gas-phase dissociative ionization e⁻ + Zn(MeCp)2 → Zn(MeCp)⁺ + MeCp + 2 e⁻ by ωB97M-V//ωB97X-D3(BJ) (remark: not checked against measurements) => thermochemical threshold energy at 0 K 9.84 eV
gas-phase dissociative ionization e⁻ + TaCl5(SMe2) → TaCl4(SMe2) + Cl⁺ + 2 e⁻ by ωB97M-V//ωB97X-D3(BJ) (remark: not checked against measurements) => thermochemical threshold energy at 0 K 16.49 eV
dissociative ionization of gas-phase PtOF2 by electron impact to give PtF2⁺ + O + 2e⁻ by CCSD(T)//ωB97X-D3(BJ) (remark: not checked against measurements) => thermochemical threshold energy at 0 K 13.97 eV
gas-phase dissociative ionization e⁻ + TaCl(OMe) → TaCl⁺ + OCH3 + 2 e⁻ by B2GP-PLYP-D3(BJ)//ωB97X-D3(BJ) (remark: not checked against measurements; a ground state's spin is unsure) => thermochemical threshold energy at 0 K 13.00 eV
gas-phase dissociative electron attachment e⁻ + In(vinyl) → In⁻ + C2H3 by ωB97M-V//ωB97X-D3(BJ) (remark: not checked against measurements; an atom's spin-orbit lowering may be too small) => thermochemical threshold energy at 0 K 2.34 eV
gas-phase dissociative electron attachment e⁻ + Sn(iPr)(NMe2) → Sn(iPr)⁻ + NMe2 by B2GP-PLYP-D3(BJ)//ωB97X-D3(BJ) (remark: not checked against measurements) => thermochemical threshold energy at 0 K 1.82 eV
the gas-phase ion-pair formation e⁻ + Nb(NMe2)5 → Nb(NMe2)4⁺ + NMe2⁻ + e⁻ by r2SCAN-D4//ωB97X-D3(BJ) (remark: not checked against measurements) => thermochemical threshold energy at 0 K 6.42 eV
the gas-phase dissociative ionization e⁻ + CH2FCF3 → CH2FCF2⁺ + F + 2 e⁻, parent molecule: 1,1,1,2-tetrafluoroethane by ωB97M-V//ωB97X-D3(BJ) => thermochemical threshold energy at 0 K 13.59 eV
dissociative electron ionisation of isolated VO2(OH) (products: VO2, OH⁺, 2 e⁻) by CCSD(T)//ωB97X-D3(BJ) (remark: not checked against measurements; some of this molecule's thresholds have a large triples correction) => thermochemical threshold energy at 0 K 17.81 eV
reaction GaOCl(g) + e⁻ → GaCl(g) + O⁻(g) by B2GP-PLYP-D3(BJ)//ωB97X-D3(BJ) (remark: not checked against measurements) => thermochemical threshold energy at 0 K 1.77 eV
the gas-phase dissociative ionization e⁻ + GeH3(OiPr) → GeH2(OiPr) + H⁺ + 2 e⁻ by r2SCAN-D4//ωB97X-D3(BJ) (remark: not checked against measurements) => thermochemical threshold energy at 0 K 16.94 eV
gas-phase ion-pair formation e⁻ + ZrCl(OMe)2 → Zr(OMe)2⁺ + Cl⁻ + e⁻ by ωB97M-V//ωB97X-D3(BJ) (remark: not checked against measurements) => thermochemical threshold energy at 0 K 7.63 eV
H⁻ formation from gaseous RuH(CO)3 by electron-induced ion-pair dissociation, leaving Ru(CO)3⁺ by r2SCAN-D4//ωB97X-D3(BJ) (remark: not checked against measurements) => thermochemical threshold energy at 0 K 9.59 eV
gas-phase dissociative ionization e⁻ + dmap → (CH3)2NCH2CHO + CH3⁺ + 2 e⁻, parent molecule: 1-dimethylamino-2-propoxyl radical by ωB97M-V//ωB97X-D3(BJ) (remark: not checked against measurements) => thermochemical threshold energy at 0 K 10.18 eV
dissociative electron attachment to gas-phase LaCl3(AsH3) yielding LaCl2(AsH3)⁻ + Cl by PBE0-D3(BJ)//ωB97X-D3(BJ) (remark: not checked against measurements; a ground state's spin is unsure) => thermochemical threshold energy at 0 K 4.27 eV
the gas-phase dissociative ionization e⁻ + Rh(CO)3 → Rh(CO)2 + CO⁺ + 2 e⁻ by PBE0-D3(BJ)//ωB97X-D3(BJ) (remark: not checked against measurements) => thermochemical threshold energy at 0 K 15.43 eV